First-principles data

SrMg₂Au (112) surface (Cmcm, #63) by DFT-r2SCAN => E_surf 0.7 J/m^2
Hg₃BeS₄ (102) surface (I4̄2m, #121) by DFT-r2SCAN => E_surf 0.3 J/m^2